* AlTi (P4/mmm, #123), free-standing (111) nanofilm (thickness 1.39 nm), 6 atomic monolayers, 4-atom cell indexing: r²SCAN (remark: magnetic here, unlike the bulk, perhaps spuriously) separation of atomic planes 1 and 2 from the top after relaxation 2.310 angstrom, separation of atomic planes 2 and 3 from the top after relaxation 2.314 angstrom, separation of atomic planes 3 and 4 from the top after relaxation 2.313 angstrom
* AsNb (I4$_1$md, #109), free-standing (001) nanofilm (thickness 2.95 nm), asymmetric slab of 20 atomic layers, ordered N adlayer (8.3 atoms/nm²) on the Nb-terminated top surface: r²SCAN separation of atomic planes 1 and 2 from the top after relaxation 1.213 angstrom, separation of atomic planes 2 and 3 from the top after relaxation 1.922 angstrom, separation of atomic planes 3 and 4 from the top after relaxation 0.977 angstrom
* Al$_3$Os$_2$ (I4/mmm, #139), free-standing (001) nanofilm (thickness 0.71 nm), slab of 5 atomic layers cleaved to leave Al 1.26 Å above the underlying Os plane on each face: r²SCAN separation of atomic planes 1 and 2 from the top after relaxation 1.180 angstrom, separation of atomic planes 2 and 3 from the top after relaxation 1.537 angstrom, separation of atomic planes 3 and 4 from the top after relaxation 1.537 angstrom
* Al$_3$Pt$_2$ (P$\bar{3}$m1, #164), free-standing (0001) nanofilm (thickness 3.11 nm), slab of 30 atomic layers cleaved to leave Al 0.97 Å above the underlying Pt plane on each face: r²SCAN separation of atomic planes 1 and 2 from the top after relaxation 0.825 angstrom, separation of atomic planes 2 and 3 from the top after relaxation 0.812 angstrom, separation of atomic planes 3 and 4 from the top after relaxation 0.983 angstrom